With r2SCAN+rVV10, we obtain for the cubic antiperovskite Ca3SiO(110) surface an ionization potential of 1.87 eV. Calculations on the (0001) surface of GaAsO3 (P6322) with r2SCAN+rVV10 yield an ionization potential of 6.28 eV. Calculations on the (10-2) surface of ZnGaAl2SiN5 (P21) with r2SCAN yield an ionization potential of 5.52 eV. Calculations on the (010) surface of Mg3ZnS4 (Pmn21) with r2SCAN yield an ionization potential of 6.63 eV. With r2SCAN, we obtain for the rhombohedral SrHf(BO3)2(01-12) surface (R-3, No. 148) an ionization potential of 7.52 eV. Calculations on the rhombohedral ordered Ga1.5Al0.5O3(0001) surface (R-3, No. 148) with r2SCAN yield an ionization potential of 6.90 eV. Calculations on the rhombohedral cesium metaborate(01-12) surface (R-3c, No. 167) with r2SCAN+rVV10 yield an ionization potential of 4.06 eV. Calculations on the triclinic vanadyl arsenate(001) surface (P-1, No. 2) with r2SCAN+rVV10 yield an ionization potential of 8.61 eV. With r2SCAN, we obtain for the tetragonal barium peroxide(001) surface (I4/mmm, No. 139) an ionization potential of 4.59 eV. With r2SCAN, we obtain for the tetragonal CsBaCaH3S(110) surface (I4mm, No. 107) an ionization potential of 4.60 eV. With r2SCAN+rVV10, we obtain for the monoclinic NiB36N36(001) surface (C2/m, No. 12) (ISPIN = 1) an ionization potential of 4.27 eV. Calculations on the monoclinic Cs2La2Ti3O10(100) surface (C2/c, No. 15) with r2SCAN+U+rVV10 yield an ionization potential of 3.12 eV. With r2SCAN, we obtain for the monoclinic K2PdSi5S12(100) surface (C2/m, No. 12) an ionization potential of 5.16 eV. Calculations on the hexagonal copper aluminum oxide(10-10) surface (P63/mmc, No. 194) with r2SCAN yield an ionization potential of 4.69 eV. Calculations on the orthorhombic Ca2HfO4(111) surface (Pbam, No. 55) with r2SCAN yield an ionization potential of 4.93 eV. Calculations on the (100) surface of NaBa2AlO4 (Cmc21) with r2SCAN yield an ionization potential of 4.49 eV. With r2SCAN, we obtain for the (01-15) surface of AgTaO3 (R-3c) an ionization potential of 6.10 eV. Calculations on the (010) surface of Cu3Mn2TaO6 (C2/m) with r2SCAN yield an ionization potential of 4.03 eV. Calculations on the (100) surface of BaSi2O2N2 (Pbcn) with r2SCAN yield an ionization potential of 2.38 eV. Calculations on the (11-20) surface of Cd2TeSe (R3m) with r2SCAN yield an ionization potential of 5.64 eV. Calculations on the calcium metagermanate perovskite(120) surface (Pnma, No. 62) with r2SCAN yield an ionization potential of 6.84 eV. Calculations on the tetragonal BaCuSeCl(101) surface (P4/nmm, No. 129) with r2SCAN yield an ionization potential of 4.18 eV. With r2SCAN+D4, we obtain for the (0001) surface of ScBr2 (P63/mmc) an ionization potential of 4.13 eV. With r2SCAN+rVV10, we obtain for the tetragonal Mg22SnTe24(001) surface (P-42m, No. 111) an ionization potential of 5.56 eV. Calculations on the orthorhombic iron(II) nitrate(111) surface (Pbca, No. 61) with r2SCAN+U+rVV10 yield an ionization potential of 6.87 eV. Calculations on the hexagonal copper metasilicate(10-10) surface (P-62m, No. 189) with r2SCAN+U+rVV10 yield an ionization potential of 6.91 eV. Calculations on the schafarzikite-type MgSb2O4(110) surface with r2SCAN yield an ionization potential of 6.26 eV. Calculations on the orthorhombic indium titanate(110) surface (Cmcm, No. 63) with r2SCAN yield an ionization potential of 6.57 eV. Calculations on the (0001) surface of Ca5SnS6 (P-3m1) with r2SCAN+rVV10 yield an ionization potential of 5.50 eV. Calculations on the (112) surface of LuAlO3 (Pnma) with r2SCAN yield an ionization potential of 6.62 eV. With r2SCAN, we obtain for the β-zinc oxalate(100) surface an ionization potential of 7.74 eV. Calculations on the (101) surface of Tl2WO6 (P42/mnm) with r2SCAN yield an ionization potential of 6.68 eV.